| Crystal | Space group | Method | Mercury electric field gradient (V_zz) [×10²¹ V/m²] | Electric field gradient asymmetry η at the mercury nucleus | Hg quadrupolar coupling constant C_Q (absolute value) [MHz] | Highest ν_NQR(Hg) [MHz] |
|---|---|---|---|---|---|---|
| HgPuRuO6 | C2/c | r²SCAN+U | -37.9 | 0.27 | 355 | 179 |